Relaxed structures from a DFT study of Co on Ga's site at the threading screw (c-type) dislocation in GaN (P63mc)

They can include metastable forms and reference structures, such as a clean host or a free molecule. Learned potentials proposed many of the starting structures, and made any amorphous part.

The defect in the dipole's cell (CoGa335N336, charge +2, net moment 4 μB), relaxed in r2SCAN:
672
Lattice="17.5781 -19.2567 2.5678 20.6375 19.2567 -2.5087 0 0 10.3674" pbc="T T T"
N 15.375 13.296 -1.377
N 16.966 10.534 -1.334
N 23.313 10.558 -1.306
N 24.89 13.329 -1.291
N 20.137 10.551 -1.242
N 18.538 13.315 -1.179
N 21.714 13.324 -1.156
N 23.283 16.093 -0.983
Ga 13.756 8.695 -0.913
Ga 26.523 8.726 -0.895
N 20.104 16.086 -0.935
Ga 15.347 11.446 -0.791
Ga 15.356 5.95 -0.66
Ga 24.938 5.972 -0.689
Ga 16.948 8.701 -0.683
Ga 23.335 8.72 -0.673
Ga 24.922 11.473 -0.735
Ga 20.141 8.714 -0.6
Ga 18.535 11.459 -0.614
Ga 21.729 11.467 -0.596
Ga 16.928 14.207 -0.557
Ga 18.553 5.961 -0.515
Ga 21.746 5.971 -0.522
Ga 20.12 14.212 -0.451
Ga 23.313 14.219 -0.505
Ga 23.353 3.23 -0.36
Ga 16.97 3.212 -0.335
Ga 20.164 3.219 -0.29
N 4.251 3.231 -0.238
Ga 18.508 16.957 -0.223
Ga 21.693 16.963 -0.214
Ga 12.217 0.475 -0.001
Ga 15.4 0.469 -0.021
Ga 18.59 0.469 -0.008
Ga 21.779 0.477 -0.004
N 32.816 3.239 0.022
N 7.497 3.22 0.076
Ga 2.627 2.285 0.244
N 9.305 0.319 0.281
Ga 23.397 -2.268 0.372
Ga 5.824 2.279 0.369
Ga 34.456 2.279 0.408
N 28.269 -3.199 0.495
Ga 13.836 -2.283 0.466
N 9.052 5.945 0.51
N 31.233 5.978 0.475
Ga 26.593 -2.267 0.622
N 29.582 3.242 0.639
Ga 31.265 2.333 0.724
N 10.62 8.698 0.7
N 29.656 8.738 0.729
Ga 24.984 -5.026 0.779
N 8.955 -3.149 0.773
N 10.733 3.211 0.821
N 7.427 -5.924 0.917
Ga 12.248 -5.033 0.894
Ga 10.652 -2.272 0.903
Ga 9.049 2.393 0.881
Ga 7.392 5.031 0.883
Ga 32.88 5.044 0.858
N 28.064 5.975 0.92
N 12.225 5.941 0.976
N 13.795 8.694 1.043
Ga 10.65 -7.772 1.133
Ga 26.566 -7.793 1.082
N 26.485 8.736 1.06
Ga 28.151 -5.023 1.198
N 31.387 -3.193 1.174
Ga 8.985 7.778 1.154
N 15.389 11.441 1.163
N 24.897 11.499 1.22
N 5.809 -3.164 1.32
N 26.521 3.163 1.316
Ga 29.711 5.05 1.313
N 15.38 5.92 1.297
N 24.914 5.949 1.265
N 16.969 8.688 1.272
N 23.318 8.719 1.281
N 18.551 11.467 1.34
Ga 9.063 -4.994 1.356
N 13.807 3.141 1.433
Ga 10.584 5.034 1.396
N 18.562 5.931 1.44
N 21.741 5.943 1.433
N 20.143 8.706 1.353
N 21.724 11.48 1.357
N 16.967 14.228 1.398
N 23.301 14.253 1.449
Ga 7.475 -7.773 1.493
Ga 29.739 -7.803 1.453
N 34.507 -3.168 1.54
Ga 29.757 -2.22 1.543
Ga 12.166 7.787 1.54
Ga 28.113 7.813 1.538
N 20.13 14.238 1.503
N 28.339 0.354 1.632
N 16.982 3.165 1.622
N 23.353 3.175 1.596
Ga 31.324 -5.056 1.707
N 7.172 -0.378 1.69
N 20.168 3.175 1.666
Ga 13.757 10.532 1.653
Ga 26.519 10.569 1.711
N 18.531 16.995 1.731
N 21.701 17.002 1.741
Ga 5.869 -5.037 1.785
N 4.162 -0.394 1.817
Ga 28.156 2.297 1.813
Ga 26.539 5.052 1.798
Ga 15.353 7.783 1.84
Ga 24.934 7.808 1.838
Ga 7.393 -2.275 1.894
N 1.014 -0.41 1.865
N 32.874 -0.381 1.905
N 36.054 -0.409 1.939
N 15.415 0.399 1.937
N 18.599 0.417 1.948
N 25.008 0.401 1.915
Ga 13.762 5.034 1.868
Ga 16.951 10.526 1.897
Ga 23.332 10.558 1.923
Ga 15.364 13.253 1.855
Ga 24.921 13.318 1.937
N 12.248 0.318 1.963
N 21.794 0.42 1.953
Ga 18.55 7.789 1.994
Ga 21.742 7.802 1.994
Ga 20.139 10.546 1.988
N 29.592 -0.288 2.052
Ga 12.231 2.252 2.051
Ga 16.961 5.042 2.092
Ga 23.348 5.055 2.069
Ga 18.536 13.287 2.05
Ga 21.726 13.301 2.073
Ga 4.237 -2.285 2.198
N 20.214 -2.327 2.249
Ga 32.897 -2.304 2.185
N 2.619 2.347 2.2
Ga 20.155 5.049 2.152
Ga 23.308 16.055 2.244
N 15.393 -16.027 2.319
N 18.607 -16.026 2.261
N 17.017 -2.334 2.266
N 23.42 -2.328 2.329
Ga 8.78 0.357 2.311
Ga 15.392 2.293 2.31
Ga 24.958 2.306 2.255
N 5.81 2.369 2.319
Ga 20.115 16.041 2.293
N 13.832 -2.349 2.42
Ga 18.577 2.299 2.385
Ga 21.766 2.305 2.379
N 34.437 2.341 2.367
N 17.002 -13.288 2.507
N 20.213 -13.289 2.515
N 18.614 -5.07 2.475
N 21.814 -5.066 2.525
N 18.609 -10.549 2.604
N 17.011 -7.81 2.623
N 20.214 -7.809 2.611
N 15.416 -5.074 2.572
N 26.654 -2.35 2.593
Ga 2.591 0.459 2.601
Ga 5.701 0.468 2.604
N 13.795 -13.281 2.656
N 23.427 -13.298 2.698
N 21.817 -10.551 2.684
N 15.404 -10.546 2.681
N 25.012 -5.057 2.734
Ga 13.86 -0.453 2.743
Ga 17.015 -0.452 2.688
Ga 20.194 -0.447 2.687
Ga 23.383 -0.438 2.707
Ga 26.579 -0.444 2.718
Ga 34.481 0.442 2.719
Ga 31.376 0.549 2.71
Ga 37.647 0.452 2.681
N 31.231 2.432 2.685
Ga 17.011 -16.973 2.815
N 13.81 -7.806 2.787
N 23.414 -7.805 2.752
N 12.222 -5.072 2.848
N 7.433 5.036 2.837
N 32.85 5.084 2.814
N 25.016 -10.557 2.919
N 12.201 -10.53 2.906
N 10.666 -2.361 2.873
N 8.979 2.226 2.851
N 26.602 -7.806 3.038
Ga 18.619 -3.201 2.966
Ga 21.804 -3.194 3.002
Ga 4.199 3.208 2.988
Ga 15.419 -14.221 3.132
Ga 18.606 -14.222 3.066
N 10.607 -7.763 3.091
Ga 15.445 -3.207 3.054
Ga 10.808 -0.497 3.079
N 9.032 7.759 3.113
Ga 21.791 -14.224 3.155
Ga 17.016 -11.468 3.237
Ga 20.201 -11.468 3.241
Ga 17.027 -5.959 3.194
Ga 20.208 -5.954 3.174
N 28.2 -5.074 3.155
Ga 24.997 -3.178 3.177
Ga 15.43 -8.714 3.335
Ga 18.613 -8.712 3.251
Ga 21.796 -8.711 3.32
Ga 23.388 -5.948 3.304
N 9.008 -4.976 3.318
Ga 12.296 -3.225 3.341
Ga 7.374 3.163 3.294
Ga 32.885 3.214 3.254
N 29.637 5.039 3.273
Ga 13.83 -11.46 3.386
Ga 23.383 -11.472 3.405
N 29.785 -7.806 3.41
N 7.431 -7.748 3.45
Ga 13.85 -5.965 3.372
N 10.632 4.97 3.36
Ga 24.972 -8.717 3.538
N 29.923 -2.485 3.496
N 12.207 7.753 3.498
N 28.069 7.799 3.494
Ga 12.239 -8.698 3.564
Ga 26.553 -5.962 3.607
N 13.788 10.53 3.609
Ga 10.652 -11.454 3.678
Ga 10.651 -5.93 3.719
N 31.408 -5.088 3.658
N 5.84 -4.975 3.743
Ga 28.192 -3.249 3.707
Ga 8.98 5.924 3.737
Ga 31.294 5.956 3.701
N 26.484 10.566 3.666
N 27.968 2.263 3.768
N 13.803 4.989 3.826
N 26.468 5.04 3.755
N 15.38 7.766 3.796
N 24.898 7.801 3.793
N 15.364 13.31 3.809
Ga 9.061 -8.689 3.895
Ga 28.148 -8.72 3.873
N 7.421 -2.159 3.854
Ga 29.651 3.22 3.878
N 18.555 7.78 3.947
N 21.727 7.794 3.948
Ga 10.573 8.696 3.927
N 16.961 10.54 3.851
N 20.134 10.555 3.942
N 23.309 10.563 3.878
N 24.888 13.33 3.893
Ga 29.744 -5.981 4.046
Ga 9.062 -3.16 3.986
N 12.256 2.188 3.999
Ga 10.608 3.165 4.045
N 16.974 5.012 4.046
N 23.313 5.035 4.023
Ga 29.702 8.724 3.957
N 18.531 13.321 4.006
N 21.711 13.327 4.028
Ga 7.472 -5.928 4.143
N 32.965 -2.27 4.136
Ga 29.717 -0.702 4.111
N 20.147 5.025 4.106
Ga 28.109 5.978 4.149
N 4.244 -2.233 4.153
N 24.883 2.276 4.209
Ga 12.166 5.94 4.204
N 20.096 16.089 4.25
N 23.279 16.095 4.201
N 15.392 2.248 4.264
N 18.568 2.264 4.339
N 21.737 2.272 4.333
Ga 13.754 8.7 4.27
Ga 26.52 8.73 4.289
Ga 31.374 -3.31 4.427
Ga 15.341 11.455 4.392
Ga 24.92 11.476 4.449
Ga 5.882 -3.178 4.547
N 5.833 0.534 4.535
Ga 26.504 3.261 4.546
Ga 15.355 5.953 4.524
Ga 24.925 5.987 4.495
Ga 16.945 8.706 4.501
Ga 23.33 8.727 4.511
N 16.978 -0.489 4.643
N 20.163 -0.483 4.642
N 2.632 0.499 4.554
N 37.656 0.489 4.636
Ga 20.137 8.718 4.583
Ga 18.531 11.463 4.571
Ga 21.726 11.47 4.588
Ga 16.92 14.215 4.628
N 13.765 -0.499 4.699
N 23.32 -0.482 4.661
N 26.399 -0.478 4.687
N 31.286 0.404 4.672
N 34.471 0.477 4.674
Ga 13.765 3.208 4.661
Ga 18.549 5.964 4.669
Ga 21.739 5.977 4.662
Ga 20.116 14.215 4.733
Ga 23.311 14.221 4.679
N 17.001 -16.918 4.771
Ga 34.511 -3.23 4.767
Ga 27.985 0.541 4.824
Ga 16.966 3.214 4.849
Ga 23.331 3.242 4.821
N 18.6 -3.226 4.921
Ga 7.472 -0.405 4.933
N 4.245 3.236 4.945
Ga 20.153 3.224 4.894
N 18.604 -14.177 5.02
N 15.389 -3.226 5.01
N 21.805 -3.225 4.958
N 10.426 -0.351 5.038
Ga 18.498 16.96 4.962
Ga 21.688 16.965 4.97
N 15.403 -14.18 5.087
N 21.804 -14.174 5.108
N 17.004 -5.965 5.148
N 20.212 -5.966 5.128
N 25.01 -3.224 5.135
Ga 1.042 -0.463 5.095
Ga 4.238 -0.454 5.055
Ga 32.872 -0.506 5.118
N 17.006 -11.442 5.19
N 20.21 -11.442 5.194
N 18.61 -8.704 5.205
Ga 36.072 -0.477 5.169
Ga 12.198 0.483 5.206
Ga 15.389 0.47 5.167
Ga 18.573 0.47 5.176
Ga 21.742 0.481 5.181
Ga 24.875 0.516 5.153
N 32.811 3.209 5.21
N 13.804 -11.439 5.341
N 15.403 -8.701 5.289
N 21.816 -8.711 5.274
N 13.792 -5.956 5.328
N 23.418 -5.969 5.261
N 12.156 -3.197 5.304
N 7.49 3.223 5.258
N 23.415 -11.461 5.36
N 9.239 0.416 5.405
Ga 2.625 2.287 5.427
Ga 15.417 -16.056 5.545
Ga 18.599 -16.051 5.489
N 12.198 -8.696 5.52
N 25.015 -8.724 5.495
Ga 17.009 -2.283 5.495
Ga 20.195 -2.28 5.476
N 10.608 -11.456 5.634
N 26.613 -5.965 5.566
Ga 23.376 -2.268 5.551
Ga 5.815 2.286 5.557
Ga 34.461 2.262 5.588
Ga 17.013 -13.301 5.736
Ga 20.194 -13.298 5.744
N 10.586 -5.931 5.677
Ga 18.611 -5.036 5.704
N 28.231 -3.182 5.669
Ga 13.823 -2.281 5.65
N 9.053 5.944 5.695
N 31.234 5.966 5.657
Ga 18.608 -10.545 5.834
N 28.196 -8.732 5.831
Ga 20.204 -7.791 5.841
Ga 15.426 -5.037 5.803
Ga 21.795 -5.033 5.754
Ga 26.545 -2.252 5.779
N 29.603 3.197 5.828
Ga 13.836 -13.293 5.886
Ga 23.38 -13.312 5.924
Ga 15.425 -10.543 5.911
Ga 21.794 -10.549 5.913
N 9.018 -8.695 5.851
Ga 17.019 -7.79 5.853
Ga 31.273 2.221 5.852
N 10.621 8.701 5.883
N 29.657 8.731 5.913
Ga 13.833 -7.788 6.017
Ga 23.388 -7.792 5.981
N 29.78 -5.957 6.002
Ga 24.972 -5.027 5.962
N 8.94 -3.144 5.96
N 10.737 3.211 6.018
Ga 32.874 5.021 6.042
Ga 24.978 -10.559 6.147
Ga 12.24 -10.539 6.133
N 7.424 -5.923 6.099
Ga 12.241 -5.026 6.079
Ga 10.63 -2.267 6.117
Ga 9.041 2.394 6.075
Ga 7.391 5.034 6.066
N 28.072 5.96 6.103
N 12.225 5.943 6.16
N 13.794 8.699 6.226
N 26.488 8.729 6.244
Ga 10.649 -7.77 6.318
Ga 26.563 -7.792 6.266
Ga 8.986 7.779 6.338
N 15.382 11.457 6.346
Ga 28.134 -5.016 6.375
N 31.336 -3.151 6.373
N 24.896 11.495 6.404
Ga 9.057 -4.992 6.541
N 5.805 -3.163 6.505
N 26.516 3.163 6.506
Ga 29.721 5.026 6.488
N 15.378 5.921 6.481
N 24.915 5.948 6.451
N 16.965 8.693 6.456
N 20.141 8.708 6.537
N 23.318 8.718 6.466
N 18.547 11.472 6.524
N 21.722 11.481 6.541
Ga 29.735 -7.796 6.637
N 13.805 3.136 6.622
Ga 10.586 5.034 6.587
N 18.559 5.933 6.624
N 21.74 5.944 6.617
N 16.957 14.242 6.582
N 23.3 14.253 6.633
Ga 7.473 -7.771 6.676
N 34.489 -3.158 6.727
Ga 29.673 -2.243 6.728
Ga 12.167 7.789 6.725
Ga 28.117 7.803 6.72
N 20.125 14.242 6.687
N 16.981 3.164 6.807
N 23.349 3.176 6.78
Ga 13.754 10.538 6.837
Ga 31.309 -5.038 6.88
N 7.16 -0.376 6.868
N 28.253 0.341 6.872
N 20.166 3.176 6.851
Ga 26.519 10.563 6.894
N 18.523 17.001 6.916
N 21.698 17.003 6.925
Ga 5.867 -5.035 6.968
N 4.157 -0.392 7.006
N 29.495 -0.256 7.019
Ga 28.16 2.305 6.984
Ga 26.541 5.052 6.985
Ga 15.352 7.784 7.024
Ga 24.934 7.807 7.023
Ga 15.353 13.269 7.039
Ga 7.385 -2.261 7.082
N 1.007 -0.408 7.051
N 32.808 -0.358 7.103
N 36.036 -0.406 7.128
N 15.412 0.394 7.123
N 18.595 0.417 7.133
N 21.785 0.421 7.14
N 24.985 0.408 7.118
Ga 13.76 5.031 7.053
Ga 16.946 10.533 7.08
Ga 23.33 10.557 7.107
Ga 24.919 13.314 7.12
N 12.236 0.29 7.154
Ga 12.235 2.227 7.242
Ga 18.548 7.792 7.178
Ga 21.741 7.803 7.178
Ga 20.136 10.548 7.172
Ga 18.529 13.293 7.234
Ga 16.959 5.042 7.276
Ga 20.154 5.05 7.337
Ga 23.346 5.055 7.254
Ga 21.723 13.302 7.256
N 18.605 -16.025 7.444
Ga 4.234 -2.283 7.381
N 17.017 -2.336 7.45
N 20.209 -2.327 7.433
Ga 32.877 -2.28 7.363
N 2.615 2.348 7.383
Ga 24.954 2.312 7.445
Ga 23.307 16.054 7.427
N 15.392 -16.031 7.501
N 23.407 -2.326 7.511
Ga 8.799 0.345 7.503
Ga 15.392 2.288 7.495
N 34.437 2.343 7.546
N 5.803 2.371 7.507
Ga 20.11 16.045 7.476
N 13.834 -2.361 7.602
Ga 18.576 2.299 7.57
Ga 21.764 2.306 7.564
N 17 -13.291 7.69
N 20.211 -13.288 7.699
N 18.613 -5.071 7.658
N 21.811 -5.066 7.709
N 13.79 -13.292 7.842
N 18.608 -10.551 7.788
N 17.011 -7.813 7.807
N 20.213 -7.81 7.795
N 15.418 -5.079 7.756
N 26.618 -2.354 7.758
Ga 2.587 0.46 7.785
Ga 5.708 0.467 7.788
N 23.426 -13.295 7.88
N 15.403 -10.552 7.865
N 21.816 -10.551 7.867
N 23.413 -7.807 7.936
N 25.005 -5.058 7.919
Ga 13.849 -0.463 7.923
Ga 17.012 -0.454 7.872
Ga 26.55 -0.457 7.905
Ga 20.19 -0.447 7.873
Ga 23.374 -0.438 7.896
Ga 34.444 0.447 7.891
Ga 31.237 0.49 7.931
Ga 37.636 0.453 7.865
N 31.227 2.373 7.856
Ga 17.011 -16.975 7.998
N 13.812 -7.815 7.97
N 12.23 -5.091 8.03
N 8.963 2.261 8.038
N 7.423 5.052 8.021
N 32.844 5.068 7.996
N 25.017 -10.556 8.103
N 12.201 -10.537 8.089
Ga 18.617 -3.203 8.15
N 10.68 -2.424 8.073
Ga 18.605 -14.222 8.25
N 26.602 -7.801 8.222
Ga 15.447 -3.211 8.237
Ga 21.798 -3.195 8.186
Ga 4.195 3.21 8.172
Ga 15.417 -14.227 8.316
Ga 21.79 -14.221 8.339
N 10.608 -7.772 8.274
N 28.193 -5.048 8.334
Ga 10.716 -0.541 8.275
N 9.032 7.762 8.296
Ga 17.016 -11.471 8.42
Ga 20.2 -11.467 8.424
Ga 18.613 -8.714 8.435
Ga 17.028 -5.962 8.378
Ga 20.207 -5.955 8.357
Ga 24.98 -3.181 8.361
Ga 32.871 3.189 8.423
N 29.645 5.032 8.447
Ga 15.431 -8.72 8.519
Ga 21.795 -8.712 8.504
Ga 23.385 -5.951 8.489
N 9.006 -4.996 8.501
Ga 12.308 -3.246 8.533
Ga 7.371 3.177 8.468
N 10.63 4.972 8.546
Ga 13.828 -11.468 8.57
Ga 23.383 -11.47 8.589
N 7.431 -7.756 8.634
N 29.782 -7.793 8.593
Ga 13.855 -5.975 8.555
Ga 12.24 -8.704 8.747
Ga 24.973 -8.716 8.722
N 29.833 -2.373 8.693
N 12.207 7.751 8.682
N 28.072 7.792 8.677
Ga 26.552 -5.957 8.791
N 31.388 -5.052 8.832
N 13.792 10.524 8.792
N 26.487 10.563 8.85
Ga 10.653 -11.463 8.861
Ga 10.655 -5.938 8.901
N 5.838 -4.984 8.927
Ga 28.138 -3.223 8.9
N 28.037 2.205 8.946
N 26.489 5.013 8.941
Ga 8.978 5.926 8.918
Ga 31.297 5.954 8.883
N 7.425 -2.183 9.04
N 13.802 4.986 9.009
N 15.382 7.762 8.979
N 24.905 7.79 8.978
Ga 9.062 -8.695 9.078
Ga 28.149 -8.717 9.058
Ga 29.684 3.217 9.052
N 18.558 7.777 9.131
N 21.731 7.788 9.131
Ga 10.574 8.694 9.111
Ga 29.703 8.722 9.14
Ga 29.734 -5.968 9.23
Ga 9.073 -3.181 9.159
N 12.245 2.18 9.188
Ga 10.571 3.147 9.19
N 16.976 5.01 9.23
N 23.323 5.025 9.207
Ga 7.471 -5.936 9.327
N 4.246 -2.236 9.336
N 32.946 -2.234 9.318
N 20.152 5.021 9.29
Ga 28.118 5.972 9.333
N 15.394 2.247 9.448
N 24.916 2.265 9.395
Ga 12.163 5.935 9.387
N 18.575 2.263 9.524
N 21.754 2.268 9.517
Ga 31.354 -3.287 9.607
Co 30.119 -0.815 9.579
Ga 5.881 -3.187 9.728
N 2.638 0.497 9.738
N 5.861 0.519 9.725
Ga 26.548 3.226 9.729
N 16.992 -0.489 9.827
N 20.189 -0.481 9.828
N 34.46 0.497 9.848
N 37.653 0.492 9.82
Ga 13.761 3.205 9.84
N 13.784 -0.505 9.882
N 23.381 -0.479 9.851
N 26.567 -0.472 9.859
N 16.998 -16.918 9.955
Ga 34.498 -3.217 9.952
Ga 28.185 0.516 10.017
N 31.23 0.541 10.012
N 18.609 -3.225 10.105
N 21.82 -3.221 10.143
Ga 7.506 -0.439 10.096
N 18.603 -14.177 10.204
N 15.399 -3.229 10.194
Ga 4.247 -0.457 10.234
N 15.402 -14.182 10.271
N 21.801 -14.172 10.292
N 17.008 -5.965 10.332
N 20.217 -5.964 10.312
N 25.041 -3.214 10.324
Ga 1.042 -0.462 10.277
Ga 32.877 -0.473 10.317
Ga 36.065 -0.469 10.348
N 10.499 -0.429 10.264
Ga 24.97 0.499 10.321
N 17.006 -11.443 10.374
N 20.209 -11.441 10.378
N 18.611 -8.704 10.388
N 23.425 -5.964 10.446
N 23.412 -11.455 10.543
N 13.803 -11.444 10.524
N 15.405 -8.705 10.473
N 21.817 -8.707 10.458
N 13.799 -5.963 10.512
N 12.181 -3.215 10.496
Ga 15.413 -16.059 10.728
Ga 18.596 -16.051 10.672
N 12.2 -8.699 10.703
N 25.017 -8.723 10.678
N 26.624 -5.966 10.749
Ga 17.017 -2.283 10.678
Ga 20.206 -2.279 10.661
N 10.61 -11.459 10.817
Ga 17.011 -13.301 10.919
Ga 20.192 -13.297 10.928
N 10.591 -5.934 10.86
Ga 18.615 -5.035 10.888
Ga 21.801 -5.031 10.938
Ga 18.608 -10.544 11.018
N 9.019 -8.697 11.035
N 28.199 -8.734 11.014
Ga 17.02 -7.791 11.037
Ga 20.205 -7.789 11.025
Ga 15.43 -5.038 10.986
Ga 13.831 -13.302 11.066
Ga 23.374 -13.305 11.108
Ga 15.424 -10.546 11.094
Ga 21.793 -10.545 11.097
Ga 13.835 -7.792 11.201
Ga 23.39 -7.79 11.165
N 29.793 -5.967 11.185
Ga 24.977 -10.558 11.33
Ga 12.241 -10.541 11.317
